the gas-phase dissociation AsH(SiH3) → As(SiH3) + H | B2GP-PLYP-D3(BJ)//ωB97X-D3(BJ) (remark: not checked against measurements) | bond dissociation energy at 0 K: 2.84 eV
freestanding (-111)-oriented monoclinic HfO2 (P21/c) thin film with a thickness of 6 cation layers, bare, doped with 2 Nd for Hf and 1 O vacancy per 44 Å² cell, dopants in the second cation layer | one-shot HSE06 on r2SCAN+rVV10 orbitals and geometries (remark: not checked against measurements; the k-mesh can miss a band edge; 4f levels left out) | ionisation energy (face near the dopants): 7.11 eV | ionisation energy (far face): 7.02 eV | electron affinity (face near the dopants): 2.23 eV | electron affinity (far face): 2.15 eV | calculated band gap (counting any surface states): 4.88 eV
low-density amorphous structure of InGaZnO4 at 5.24 grams per cubic centimetre, 12 non-hydroxyl O atoms (those within 4 Å of the defect) at interstitial H (charge +1; as a hydroxyl; nearest metals Zn at 2.5 Å, Zn at 2.6 Å, Zn at 2.6 Å, In at 2.7 Å and In at 3.2 Å) | DFT-r2SCAN (remark: not checked against measurements; a learned potential made the glass; includes a lasting rearrangement of the glass; without the cell's charged background, about 0.2 eV higher per unit of positive charge) | mean initial-state O 1s binding-energy shift (relative to the same atoms without the defect): 0.06 eV
CH3* → CH2* + H* on Ir(111) | harmonic transition-state theory on r2SCAN+rVV10//rev-vdW-DF2 (remark: the same calculation in rev-vdW-DF2 missed its lab check on barriers) | log10 of the forward rate constant in s⁻¹ (200 °C): 10.5 | log10 of the forward rate constant in s⁻¹ (300 °C): 10.7 | log10 of the forward rate constant in s⁻¹ (400 °C): 10.9 | log10 of the backward rate constant in s⁻¹ (300 °C, per site at unit coverages): 9.1